Task: estimate the r²SCAN+rVV10 on rescaled rev-vdW-DF2 geometries result for S substituting for one N atom 0.8 Å below the N-terminated (10-11) surface of TaN in the ε phase (S relaxes off the site) (remark: the same calculation in rev-vdW-DF2 missed its lab check on pure metals).
Answer: substitution energy (S taken from gaseous H2S minus H2, N returned to gaseous NH3 minus 3/2 H2) -0.61 eV and E_seg (vs. equivalent site 4.8 Å deep, negative when this site is preferred) -3.51 eV

Q: What does DFT-HSE06 give for Nb on Al's site in GaAl3P4 (P-43m) (an ordered alloy, with the pure elements as reservoirs) (remark: a hybrid suits this metal reservoir poorly; not checked against measurements)?
A: The formation energy with the Fermi level at midgap is 2.06 eV, the favoured charge state with the Fermi energy at the middle of the band gap is 0.00 e, the defect formation energy at the valence band maximum (q = +2) is 0.86 eV, the defect formation energy at the valence band maximum (q = +1) is 1.12 eV and the defect formation energy at the valence band maximum (q = 0) is 2.06 eV.

Q: What does DFT-r2SCAN give for N_O-H complex near the a-HfO2/a-InGa3Zn2O8 interface (0.6 Å into the amorphous InGa3Zn2O8 from interface 1) (remark: one site in one model; includes a wider rearrangement of the stack; an unsure charge correction; the passivant doesn't stay bonded at the defect; not checked against measurements)?
A: The binding energy versus interstitial H 4.9 Å into amorphous InGa3Zn2O8, positive if bound, p-type limit with E_F at the a-InGa3Zn2O8 VBM is 0.56 eV and the binding energy versus interstitial H 4.9 Å into amorphous InGa3Zn2O8, positive if bound, E_F at the center of the a-InGa3Zn2O8 band gap is 0.56 eV.

Q: What does DFT-HSE06 give for a regular Hf atom (as a self-trapping site) near the interface of HfO2/SiO2 on Si0.75Ge0.25(001) strained to Si (2.8 Å into the amorphous HfO2 from interface 3, the second interface of SiO2 with HfO2, at a site bonded to 5 O, Fermi level at the VBM of Si0.75Ge0.25) (remark: one site in one model; not checked against measurements)?
A: The formation energy referenced to the neutral as-built site, charge state 0 is 0.00 eV.

Task: estimate the DFT-HSE06 result for an O vacancy near the interface of amorphous La2O3 on amorphous SiO2 (6.1 Å into the amorphous La2O3 from interface 1, total charge +2, reaction: H in the O vacancy + H on a nearby anion → the vacancy + H2) (remark: one path at one site in one model; the end is hardly a minimum; not checked against measurements).
Answer: energy of the transition state relative to the final state 0.02 eV and energy of reaction (final minus initial state) 1.18 eV

Task: estimate the r²SCAN ΔSCF result for an In atom (neighbours O at 2.11, 2.15, 2.16, 2.17, 2.18 and 2.32 Å; nearest metal In at 2.95 Å; 2.38 Å from the defect) at interstitial H (charge +1; as a hydroxyl; nearest metals In at 2.4 Å, In at 2.7 Å, In at 2.7 Å, In at 2.8 Å and In at 2.8 Å) in a-In2O3 (remark: not checked against measurements; a learned potential made the glass; without the cell's charged background, about 0.2 eV higher per unit of positive charge).
Answer: E_B(In 3d) − ⟨E_B(In 3d, defect-free film)⟩ -0.09 eV

Task: estimate the r²SCAN+rVV10 result for SiH3(NMe2) adsorbed on hydroxylated monoclinic ZrO2(001), with 7.5 bridging OH per nm² (coverage 0.93 per nm², reacted: SiC2H10N (with H from the surface, on O and Zr)) (remark: not checked against measurements; other products may be lower).
Answer: reactive adsorption energy from the gas (negative if exothermic) -1.29 eV

Q: What does rev-vdW-DF2 give for Zr(CH3O)(MeCp)2(CH3) adsorbed on Al-terminated D023-ZrAl3(110) (remark: this method missed its lab check)?
A: The surface binding energy of the adsorbate, E_b (negative if bound) is -1.31 eV and the ΔE_f [Zr(s), CH4(g), H2O(g), H2(g) reference] is 9.87 eV.

Q: What does r²SCAN+rVV10//rev-vdW-DF2 give for C2H2* → 2 CH* at the Al/Co-terminated CoAl(110) surface covered beforehand by 4.4 CO per square nanometre (0.91 nm² cell) (remark: the same calculation in rev-vdW-DF2 missed its lab check on clean surfaces' barriers; the slab's lower magnetic state isn't used)?
A: The reverse activation energy relative to the separately adsorbed products is 1.17 eV and the coverage-induced shift of the transition-state energy from its clean-surface value, both relative to the gas phase is 0.18 eV.

Q: What does TASK give for indium interstitial near the heterointerface of an amorphous Al2O3 film on amorphous InGa3Zn2O8 (5.7 Å into the amorphous InGa3Zn2O8 from interface 2, bonded to 6 O at charge +3, bonded to 1 In + 3 O at charge +1) (remark: one site in one model; shallow levels aren't counted)?
A: The energetically favored charge state with the Fermi level at the top of the valence band of amorphous InGa3Zn2O8 is 3 e and the defect charge state with the Fermi level at the conduction band edge of amorphous InGa3Zn2O8 is 1 e.

Task: estimate the DFT-r2SCAN result for a substitutional sodium impurity at the osmium site (NaOs) in Os-Al compound OsAl (Pm-3m, No. 221) (rich limits set by the pure elements or spontaneous vacancies, ignoring other compounds) (remark: not checked against measurements).
Answer: Na impurity formation energy in the Os-rich limit, referenced to bulk Na 2.26 eV and Na impurity formation energy in the Al-rich limit, referenced to bulk Na 1.38 eV

Task: estimate the DD-RSH-CAM result for a substitutional silver impurity at the lithium site (AgLi) in ferroelectric lithium niobate (R3c, No. 161).
Answer: distance between Ag and its nearest neighbor O in the +4 charge state 1.95 Å, distance of the Ag atom from the lattice site, charge +4 0.27 Å, distance between Ag and its nearest neighbor O in the +3 charge state 1.97 Å, distance of the Ag atom from the lattice site, charge +3 0.22 Å, distance between Ag and its nearest neighbor O in the +2 charge state 2.14 Å and distance of the Ag atom from the lattice site, charge +2 0.12 Å

Q: What does rev-vdW-DF2 give for the bond-breaking step that turns adsorbed SiHN(CH3)2 into adsorbed SiN(CH3)2 plus hydrogen adatom on Si/Ti-terminated Ti5Si3(0001) (remark: the program warned about an electronic state; the barrier may be too low, as DFT didn't follow the whole path)?
A: The length of the breaking Si-H bond in the transition state is 1.94 Å, the TS imaginary mode frequency with a frozen slab (absolute value) is 229 1/cm, the net Bader charge of the adsorbate at the transition state is -1.02 e and the change in forward activation energy on including zero-point energy is -0.07 eV.

Q: What does PBE0-D3(BJ)//ωB97X-D3(BJ) give for the TiCl4·CH3C(O)OH adduct preceding gas-phase protolysis to Ti(CH3C(O)O)Cl3 and HCl (singlet) (remark: not checked against measurements)?
A: The enthalpy change from the free reactants at 298 K is -47.7 kJ/mol.

Task: estimate the RPBE result for a Si dangling bond back-bonded to three Si atoms near the HfO2/Si(001) interface (0.6 Å into the Si from interface 1, the upper (001) face of Si against HfO2, total charge 0, reaction: Si-F + H2O → Si-OH + HF) (remark: one path at one site in one model; the bonds that change differ from those named; an end point may not be fully relaxed; not checked against measurements).
Answer: initial-state energy E_IS referenced to the isolated neutral passivated dangling bond and H2O(g) 0.76 eV and E(TS) w.r.t. isolated passivated site (q = 0) + gas-phase H2O 1.45 eV

Q: What does DFT-r2SCAN give for one O atom captured by the Nb monovacancy in niobium diboride (P6/mmm, No. 191) (O next to 2 B) (remark: the real crystal is probably full of vacancies, unlike this ideal one)?
A: The QTAIM atomic charge q(O) is -1.66 e and the volume of the O atom's Bader basin is 9.8 Å^3.

Task: estimate the G0W0@ωB97X-D3(BJ)//ωB97X-D3(BJ) result for gaseous Zn(dmp)2 (name: bis(3-dimethylaminopropyl)zinc) (remark: not checked against measurements).
Answer: binding energy of occupied level 26, counted from the highest, with levels of like energy grouped 21.7 eV, binding energy of occupied level 27, counted from the highest, with levels of like energy grouped 23.1 eV, binding energy of occupied level 28, counted from the highest, with levels of like energy grouped 24.1 eV and binding energy of occupied level 29, counted from the highest, with levels of like energy grouped 28.8 eV

Q: What does DFT-r2SCAN give for interstitially incorporated Ni in amorphous Si4O5N2 (charge -1, mean over cells' lowest sites) (remark: this method missed its lab check; a learned potential made the glass)?
A: The minimum interatomic distance to Ni is 1.96 Å.

Q: What does HSE06 on r²SCAN geometries give for a Zn atom (bonded to 4 O; 2.70 Å from the defect) at interstitial H (charge -1; as a hydroxyl; nearest metals Zn at 2.3 Å, Zn at 2.3 Å, Zn at 2.6 Å, Zn at 2.7 Å and In at 2.8 Å) in amorphous In-Ga-Zn oxide (In:Ga:Zn = 1:3:6) (remark: such values missed their lab check; a learned potential made the glass; metals trap two of the electrons, and in HSE06 such forms are almost never as stable as charge +1)?
A: The ⁶⁷Zn NQCC (C_Q) is -19.5 MHz.

Task: estimate the DD-PBE0 on HSE06 geometries result for a vacancy–aluminum defect pair (VO–AlY) in cubic yttrium oxide (charge -1, spin 1/2, on the Y site with 6 O at a mean 2.28 Å, about C1 symmetry, nucleus: O with 1 Al at 1.80 Å and 3 Y at 2.30 to 2.39 Å, 4.39 Å from the atom with the most spin) (remark: the sign means little, as η is near 1).
Answer: ¹⁷O quadrupolar coupling constant C_Q -0.87 MHz

Q: What does PBEsol on HSE06 geometries give for a substitutional yttrium impurity at the titanium site (YTi) in anatase titanium dioxide (I41/amd, No. 141) (charge 0, spin 1/2, about C2v symmetry, nucleus: O with 2 Ti at 2.14 Å and 1 Y at 2.33 Å, with the most spin) (remark: a lower, rearranged state exists)?
A: The ¹⁷O Fermi contact term is -26.5 MHz, the anisotropic ¹⁷O hyperfine coupling constant b (A∥ = a + 2b) is -104 MHz, the ¹⁷O quadrupolar coupling constant C_Q is -11.0 MHz and the Voronoi atomic spin population ρ is 0.719 electrons.

Task: estimate the HSE06 ΔSCF on r²SCAN+rVV10 geometries result for an O atom (in C9H21O3Ti; bonded to C and Ti; accepting an H bond from O; one of 3 alike) of the adsorbed product of the step O-H* + Ti(OiPr)4 → O-Ti(OiPr)3* + iPrOH on β-phase Ga2O3 (010) facet with a hydroxyl layer of 5.8 terminally bound and 5.8 bridge-bonded OH per nm² (coverage 0.73 per nm²) (remark: not checked against measurements; the product may have lower forms).
Answer: oxygen 1s core-level binding-energy shift relative to O bonded to C and Ti in gaseous Ti(OiPr)4 0.11 eV

Q: What does optB88-vdW//rev-vdW-DF2 give for the surface reaction CH3OH(ads) + F(ads) → CH3O(ads) + HF(ads) on Ru(0001) bearing 11.8 preadsorbed F per nm² (1.02 nm² cell) (remark: the same calculation in rev-vdW-DF2 missed its lab check on clean surfaces' barriers; only an estimate, as no saddle converged; it binds differently on the clean surface)?
A: The coverage-induced shift of the transition-state energy from its clean-surface value, both relative to the gas phase is 1.01 eV.

Task: estimate the DFT-PBEsol result for a single Ni adatom at an A step (with a square microfacet) of Pd(111) (remark: the same calculation in r2SCAN+rVV10 missed its lab check on metal adatoms).
Answer: E_ads at the step foot (vs. free atom, negative = bound) -4.888 eV

Q: What does rev-vdW-DF2 give for the elementary step HCHO* → HCO* + H* on Cl-covered Rh(111) with 6.0 preadsorbed Cl atoms per nm² (1.01 nm² cell)?
A: The length of the breaking C-H bond in the transition state is 1.44 Å, the TS imaginary mode frequency with a frozen slab (absolute value) is 483 1/cm, the net Bader charge of the adsorbate at the transition state is -0.29 e and the change in forward activation energy on including zero-point energy is -0.12 eV.

Task: estimate the r²SCAN on HSE06 geometries result for B on Mg's site next to N on O's site in MgO (Fm-3m) (charge +1, spin 1/2, about Cs symmetry, nucleus: O with 6 Mg at 2.08 to 2.18 Å, 2.93 Å from the atom with the most spin, mean of 2 alike) (remark: this charge is never the stable one; in a test radical the isotropic part was over 25% off the all-electron value).
Answer: ¹⁷O Fermi contact term -9.89 MHz and anisotropic ¹⁷O hyperfine coupling constant b (A∥ = a + 2b) -8.87 MHz

Task: estimate the r²SCAN+rVV10 + transition-state theory with a kT/h prefactor result for a Si dangling bond (backed by two Si and one O) near the interface of HfSiO4 on Si(001) (0.7 Å into the Si from interface 1, the upper (001) face of Si against HfSiO4, total charge 0, reaction: Si• + H2O → Si-OH + H) (remark: one path at one site in one model; the released atom ends up bonded, not free; more than one step, with one saddle converged; not checked against measurements).
Answer: log10 of the reverse-reaction rate per second with zero-point vibrational energy correction, 125 °C 1.1 and log10 of the reverse-reaction rate per second with zero-point vibrational energy correction, 400 °C 6.2

Q: What does r²SCAN+rVV10 give for an O atom (bonded to 3 Ta of the surface) of reacted CO2 (split into CO (on Ta) and O (on Ta)) on clean Ta(110) (coverage 0.81 per nm²) (remark: other products may be lower)?
A: The shortest O–Ta bond length to the surface is 2.04 Å, the longest adsorbate–surface O–Ta bond is 2.09 Å and the vertical offset Δz from the highest non-H atom of the pre-adsorption surface is 1.2 Å.

Q: What does LDA on r²SCAN+rVV10 geometries give for a substrate-free Hf0.5Zr0.5O2 film 6 cation layers thick, cut parallel to the (001) plane of the monoclinic P21/c crystal (Hf and Zr in alternate planes, 2×1 cell, bare, doped with 2 Ga for Hf and 1 O vacancy per 53 Å² cell, dopants in the second cation layer at the face with the lower vacuum level before doping) (remark: not checked against measurements; includes a lasting rearrangement of the host)?
A: The solution energy per Ga, taking up β-Ga2O3 and giving off monoclinic HfO2 is 0.581 eV per Ga and the doping-induced change in the vacuum-level step (face with the higher undoped vacuum level minus face with the lower) is -0.50 eV.

Q: What does r²SCAN ΔSCF give for an O atom (neighbours Ga at 1.89 Å (which has 5 O), Ga at 1.91 Å (5 O), In at 2.11 Å (5 O)) in non-crystalline In-Ga oxide of metal composition In:Ga = 1:2 (defect-free, quenched sample 5) (remark: not checked against measurements; a learned potential made the glass)?
A: The E_B(O 1s) − ⟨E_B(O 1s, defect-free film)⟩ is -0.13 eV.

Q: What does DFT-r2SCAN give for a silicon–nitrogen defect pair (SiHf–NO) in hafnium oxide (Pca21, No. 29) (charge -1, at a 4-fold site of O, C1 symmetry, atom: the defect's Si, with 3 O and 1 N as neighbours) (remark: the structure may be metastable in r2SCAN)?
A: The ω_E (stiffest axis, all other atoms clamped) is 602 1/cm, the Einstein-oscillator wavenumber ν̃_E for one atom vibrating along its second-stiffest axis in an otherwise rigid lattice is 558 1/cm and the lowest vibrational wavenumber from the single-atom partial Hessian (all other atoms frozen) is 505 1/cm.

Task: estimate the HSE06 on r²SCAN geometries result for a Zn atom (bonded to 4 O at 1.95 to 2.04 Å) in amorphous In-Ga-Zn oxide (In:Ga:Zn = 2:1:3) (defect-free, quenched sample 6) (remark: such values missed their lab check; a learned potential made the glass).
Answer: ⁶⁷Zn NQCC (C_Q) 20.3 MHz